Computed values

We ran rev-vdW-DF2 on orthorhombic AsIrTe (Pca21) and found that its theoretical bandgap is 0.74 eV.
We ran HSE06 on monoclinic CoIr3Zr4 (Pm) and found that its theoretical bandgap is 0.00 eV.
We ran HSE06 on triclinic F2MoO8P2W (P-1) and found that its theoretical bandgap is 0.00 eV.
We ran GW (G₀W₀@PBEsol) on monoclinic K4PbSe2SnTe2 (Pm) and found that its theoretical bandgap is 1.78 eV.
We ran TM on cubic DyH2 and found that its theoretical bandgap is 0.00 eV.
We ran mBEEF on Ba2SrAg (Pnma) and found that its theoretical bandgap is 0.00 eV.
When monoclinic BaCuScTe3 (P21/m) is calculated with HISS+SOC, the theoretical bandgap is 0.96 eV.
When monoclinic CaO2 (C2/c) is calculated with HSE06, the theoretical bandgap is 5.48 eV.
When the (11-20) surface of V4ZnC2S (P-6m2) (4.5 Å film) is calculated with GGA-PBEsol, the theoretical bandgap is 0.00 eV.
We ran HSE06 on Al3B3N3SbP2 (P31m) and found that its theoretical bandgap is 1.33 eV.
When the (010) facet of orthorhombic As2BaCaCd (Cmc21) (8.8 Å film) is calculated with r2SCAN+D3(BJ)-ATM, the theoretical bandgap is 0.80 eV.
We ran HSE06 on rhombohedral Cl6NaTc (R-3m) (remark: doubtful) and found that its theoretical bandgap is 1.56 eV.
When triclinic Cd3HgS4Se2Zn2 (P1) is calculated with HSE06, the theoretical bandgap is 1.74 eV.
We ran GW (G₀W₀@PBE) on monoclinic BiCdMgSbSr (Cm) and found that its theoretical bandgap is 0.66 eV.
We ran HSE06 on the (10-10) surface of YPd2Sb (P63/mmc) (11.7 Å film) and found that its theoretical bandgap is 0.00 eV.
We ran r²SCAN on hexagonal FeGa3Sc3Sn2 (P-62m) and found that its theoretical bandgap is 0.00 eV.
We ran r²SCAN on triclinic FH5K3Sc (P1) and found that its theoretical bandgap is 3.51 eV.
When the (110) facet of orthorhombic SSe2Sn2Te (Imm2) (16.3 Å film) is calculated with r²SCAN, the theoretical bandgap is 0.00 eV.
When rhombohedral ClO3Tl (R3m) is calculated with HSE12, the theoretical bandgap is 6.01 eV.
We ran HSE12s on monoclinic AgSbSe3 (C2/m) and found that its theoretical bandgap is 0.00 eV.
We ran HSEsol on trigonal Na2P2Th (P-3m1) and found that its theoretical bandgap is 1.91 eV.
We ran GGA-PBEsol on monoclinic Ba4PPt (C2/c) and found that its theoretical bandgap is 0.00 eV.
When rhombohedral Mo4SSe7 (R3m) is calculated with GW (G₀W₀@r2SCAN), the theoretical bandgap is 1.30 eV.
We ran HSE06 on monoclinic O5SnTe (C2/c) (remark: doubtful: two programs disagree under PBEsol) and found that its theoretical bandgap is 2.78 eV.
We ran HSE06 on the (0001) surface of Hf6In2N (P-3m1) (20.4 Å film) and found that its theoretical bandgap is 0.00 eV.
When the (001) facet of monoclinic InIrO4 (P2/c) (5.3 Å film) is calculated with HISS+SOC (remark: doubtful), the theoretical bandgap is 2.19 eV.
When monoclinic Cd2MgO6Zn3 (Cm) is calculated with GW (G₀W₀@r2SCAN), the theoretical bandgap is 1.86 eV.
When the (110) facet of triclinic Au2Bi2Ge (P-1) (7.7 Å film) is calculated with HSE06, the theoretical bandgap is 0.00 eV.
When a (101) film of Nb5Ga3 (about 11 Å thick, with Hf for the outermost Nb) is calculated with r²SCAN, the theoretical bandgap is 0.00 eV.
We ran HISS on the (001) facet of tetragonal Li2O (P42/mnm) (13.8 Å film) and found that its theoretical bandgap is 5.16 eV. Measurements on bulk Li2O (Fm-3m) find a band gap of 8.0 eV (single crystal).
When orthorhombic ClF3PdRb2 (Amm2) is calculated with HSE06, the theoretical bandgap is 3.72 eV.
We ran HSE06 on a thin (11-20)-oriented layer of AsCSb2Zr4 (about 7 Å thick, with P for the outermost Sb) and found that its theoretical bandgap is 0.00 eV.